formula; symmetry; case; experiment; method; remark; result
rock-salt zirconium monocarbide; No. 225; -; -; r2SCAN; -; density of states N(E) averaged over approximately E_F ± 0.2 eV 0.132 states/eV per atom
CGeSi8; No. 160; -; -; r2SCAN+SOC; -; volume per atom 18.4 Å³ per atom
Cd4SeTe5Zn2; No. 156; ε_biax = +3% in the (0001) plane; -; Stillinger-Weber (force field); -; lowest Γ-point phonon frequency excluding acoustic modes (imaginary reported as negative) 25.65 1/cm
calcium metaphosphate (CaP2O6); No. 12; -; CaP2O6 (phase not stated): density = 2.82 g/cm³ (298 K); PBEsol; -; "theoretical density 2.744 g/cc; mean nearest-neighbour distance 1.608 Å; unit-cell parameter a 10.76 Å; length of lattice vector b 3.731 Å; cell parameter along the c axis 6.098 Å; conventional-cell β 101.7 deg"
CMo4N4Ta; No. 156; -; -; HSE06; -; density of states N(E) averaged over approximately E_F ± 0.2 eV 0.330 states/eV per atom
rubidium scandium zinc chloride RbScZnCl6; No. 149; -; -; SevenNet-l3i5+D3(BJ) (machine-learned potential); -; incompressibility 20 GPa
Cu4ZnGe2; P4/mmm; -; -; PET-OMat-S (machine-learned potential); -; "polycrystalline shear modulus in the Voigt-Reuss-Hill approximation 28.33 GPa; Young's modulus (Voigt–Reuss–Hill average) 77.60 GPa; C11 161.9 GPa; C12 46.99 GPa; C13 86.80 GPa; C33 126.2 GPa"
BrCa4ClH6; No. 12; ε_biax = +0.75% in the (010) plane; -; PBEsol; without LO-TO splitting; top zone-centre optical mode 1115 1/cm
ordered InTe0.5Se0.5; No. 46; -; -; rSCAN; doubtful: it includes the strain energy of another functional's geometry; enthalpy of mixing ΔH_mix from the I4/mcm end members InTe and InSe 10.17 meV per atom
intermetallic LaZr3; No. 25; -; -; MACE-MPA-0 (machine-learned potential); without LO-TO splitting; top zone-centre optical mode 110 1/cm
intermetallic Mo2Cr3Fe; No. 166; under an applied pressure of 12 GPa; -; MS-B86bl; -; volume per atom 12.0 Å³ per atom
La2PtAu; R3m; -; -; PBEsol; -; "C13 59.60 GPa; C33 102.4 GPa; C44 29.84 GPa; Drude plasma energy ħω_p averaged over directions 3.123 eV; free-carrier plasma energy in the ab plane 3.230 eV; ω_p ∥ c 2.897 eV"
Co2Al2Si; P-3m1; -; -; PBEsol; without LO-TO splitting; top zone-centre optical mode 394 1/cm
BrCaO6Tl; No. 149; -; -; RS-DDH+SOC; -; calculated minimum direct band gap 3.309 eV
magnesium gallium tin nitride MgGa2SnN4; No. 25; -; -; LDA; doubtful; "average ε_∞ 6.560; isotropically averaged refractive index n(λ → ∞) 2.561"
ordered Nb0.25Ta0.75; No. 123; -; Nb0.25Ta0.75 (alloy, Im-3m): Debye temperature = 260 K; PBEsol; -; Debye temperature Θ_D from the average sound velocity 258.4 K